PBEsol run on MgCd2ZnO4 (Pm) finished: formation energy = -1.53 eV atom⁻¹
PBE run on orthorhombic Ru-Pt-Pd-Ni compound RuPtPdNi (Pmmm, #47) (remark: doubtful: it includes the strain energy of another functional's geometry) finished: formation energy = 0.16 eV atom⁻¹